DFT results

| Compound | Space group | System | Method | Remark | Result |
|---|---|---|---|---|---|
| bismuth antimonate | P-1, no. 2 | 5 GPa | revTPSS | doubtful: it includes the strain energy of another functional's geometry | H − H(P-4m2) -277.1 meV per atom |
| Hf<sub>2</sub>Au<sub>2</sub>Rb<sub>2</sub>PN<sub>3</sub> | Fmm2, no. 42 | - | PBEsol | doubtful | enthalpy of formation -0.6 eV/atom |